| Compound | Symmetry | Case | Functional | Remark | Result |
|---|---|---|---|---|---|
| VLi3Se2Te2 | Cmm2, no. 35 | - | HSE06 | doubtful: two programs disagree under PBEsol | unit cell dimension b 9.420 angstrom |
| AlGa2In3Sb6 | P3m1, no. 156 | - | LDA | - | atomic volume 30.9 Å³/atom |
| Co3PdC | Pm-3m | - | PBEsol | - | magnetic moment per atom 0.67 Bohr magnetons per atom |
| Bi4PtPd3La4 | P-43m, no. 215 | - | r²SCAN | - | E_form -1.12 eV per atom |
| Cu3Pt | R-3m, no. 166 | - | r²SCAN | without LO-TO splitting | highest optical phonon frequency at Γ 255 cm^-1 |
| ε-Ti2N | P42/mnm | -2% biaxial strain in the (110) plane | r²SCAN | without LO-TO splitting | highest optical phonon frequency at Γ 695 cm^-1 |
| Nb2ZrC2 | R-3m, no. 166 | lattice fixed to that of TaNb2C2 | r²SCAN | - | theoretical band gap E_g 0.00 eV |
| Ca3Sr2Ba | P4/mmm, no. 123 | - | PBEsol | - | electronic DOS in a window of about ±0.4 eV centered on the Fermi energy 1.457 states/eV per atom |
| ZnMn4Hf | F-43m, no. 216 | - | LDA | - | electronic DOS in a window of about ±0.4 eV centered on the Fermi energy 1.245 states/eV per atom |
| HfZn2O4 | Fd-3m, no. 227 | - | PET-MAD-S 1.6 (machine-learned potential) | - | G_VRH 52.47 GPa; isotropic Young's modulus in the Voigt–Reuss–Hill (VRH) scheme 142.7 GPa; second-order elastic constant C11 206.0 GPa; second-order elastic constant C12 151.2 GPa; second-order elastic constant C44 80.93 GPa; polycrystalline Poisson's ratio ν (Hill average) 0.360 |
| SnPtSeS2 | C2/m, no. 12 | -2.25% biaxial strain parallel to (010) | r2SCAN+rVV10 | - | E_strain 3.811 meV/atom; mean in-plane stress (negative in compression) -1.179 GPa |
| VTa5C6 | P-3m1, no. 164 | - | PET-OMat-S (machine-learned potential) | - | second-order elastic constant C44 214.8 GPa; polycrystalline Poisson's ratio ν (Hill average) 0.256; longitudinal wave velocity of the polycrystalline aggregate 6.502 km/s; transverse wave speed c_T in a polycrystalline solid 3.724 km/s; Θ_D (elastic) 555.9 K |
| AlCu4 | Cmmm, no. 65 | - | r²SCAN | - | calculated density 6.881 g/cm3; average nearest-neighbour interatomic distance 2.430 angstrom; length of lattice vector a 4.056 angstrom; unit cell dimension b 8.193 angstrom; c 4.084 angstrom; average nearest-neighbor distance at the 11-coordinate Cu site 2.631 angstrom |
| AlZr2Si2 | C2/c, no. 15 | - | PBEsol | - | Θ_D (elastic) 506.9 K |
| Sn3PtS6Se2 | P3m1 | -1.2% uniaxial strain along [11-20] | rVV10 | doubtful: the gap is so narrow that the bands may be crossed or inverted | theoretical band gap E_g 0.07 eV |
| ordered In0.5Al0.5As0.5Sb0.5 | Pmm2, no. 25 | pressurized to 1 GPa | r2SCAN-L | - | atomic volume 28.3 Å³/atom |